{"compound": "Y8PtAg2", "space_group": "C2/m", "method": "r2SCAN", "worst-axis ρ_0λ [×10⁻¹⁶ Ω m²]": 69.3}
{"compound": "Pd6PtCu5", "space_group": "No. 10", "method": "r2SCAN", "principal EFG component V_zz at the Pt site [×10²¹ V/m²]": 1.31, "Pt-site field-gradient asymmetry parameter": 0.09}